Computed values

| Crystal | Space group | Method | Volume [Å³/atom] |
|---|---|---|---|
| ScNb2 | I4/mmm | r²SCAN | 20.1 |
| Na4Tb3PuS8 | R-3m, no. 166 | r²SCAN | 23.1 |
| Ag2Au5Zn3 | C2/c | r²SCAN | 16.6 |
| SrPt2ZnGa2 | P-3m1, no. 164 | r²SCAN | 19.5 |
| K2VF6 | C2/m, no. 12 | r2SCAN+U | 14.2 |
| NaFeW2O8 | P2/c | r2SCAN+U | 11.8 |
| Ba4MnTa3O12 | Im-3m, no. 229 | r2SCAN+U | 13.9 |
| Ni2TiGe | Fm-3m | r²SCAN | 12.4 |